DFT results

compound	symmetry	case	theory	remark	formation energy per atom [eV per atom]
V2WNbSe8	Imm2	-	DFT (PBEsol)	-	-0.48
Fe6PtMn	P4/mmm	-	DFT (PBEsol)	doubtful	-0.01
Sn2PbSrO6	I-42m	-	DFT (PBE)	doubtful: it includes the strain energy of another functional's geometry	-1.64
FeMnCaP2	I-4m2	-	DFT (PBEsol)	-	-0.88
VTiHfN3	P-3m1	ordered P-3m1 structure with 0% unlike-atom pairs	SevenNet-l3i5 (machine-learned potential)	-	-1.53
LuAlLa2O6	Pm	-	r2SCAN meta-GGA	doubtful: it includes the strain energy of another functional's geometry	-3.64
HgMn3Cs4F12	R-3m	-	PBE+U	-	-2.82
antiperovskite PbSr3O	-	-	DFT (PBEsol)	-	-1.53
RuIr2VO8	Cmm2	-	DFT (PBEsol)	-	-1.34
GeZrO4	P-4m2	-	r2SCAN meta-GGA	doubtful: it includes the strain energy of another functional's geometry	-2.49
TiSSe	P3m1	-	PBE+D3(BJ)	-	-1.28
PtCoNi2Si4	Pm	-	DFT (PBE)	-	-0.56
CrVBaO4	Pmmn	-	PBE+U	-	-2.68
AlBNP	P3m1	-	DFT (PBE)	-	-0.74
PbHfSr2O6	Fm-3m	-	DFT-LDA	-	-2.84
Ga3AlAs2Bi2	Cm	-	DFT (PBE)	-	-0.13
In4AlSb5	R3m	-	PET-MAD-S 1.6+D3(BJ) (machine-learned potential)	-	-0.20
NiCo2RuSi8	P4/mmm	-	DFT (PBEsol)	doubtful: it includes the strain energy of another functional's geometry	-0.50
GeSi3C3Sn	Pm	-	TPSS	doubtful: it includes the strain energy of another functional's geometry	0.25
PtW3S5Se3	P3m1	-	rev-vdW-DF2	-	-0.57
MoVSr3O7	I4mm	-	r2SCAN meta-GGA	doubtful: it includes the strain energy of another functional's geometry	-2.92
Na6CSe	P-6m2	-	AM05	-	0.15
CdAu4	R-3m	-	PET-MAD-S 1.6 (machine-learned potential)	-	-0.04
Ta5N6	P6_3/mcm	-	PW91	doubtful: it includes the strain energy of another functional's geometry	-1.15
Ru2Y2GeSi	Pmn2_1	-	DFT (PBE)	-	-0.76
HfW3S8	P-6m2	-	DFT-LDA	doubtful: it includes the strain energy of another functional's geometry	-1.08
InTl2SbS4	P-42m	-	DFT-LDA	-	-0.25
LuGa3O6	Cm	-	MACE-MPA-0+D3(BJ) (machine-learned potential)	-	-2.51
Ge3S2Se	I4/mmm	-	DFT (PBEsol)	-	-0.27
VMnSr3O7	Amm2	-	PBE+U	-	-2.82
Ni4Ti3	R-3	-	DFT (PBE)	-	-0.42
BiSbSe3	R3m	-	r²SCAN+rVV10	-	-0.35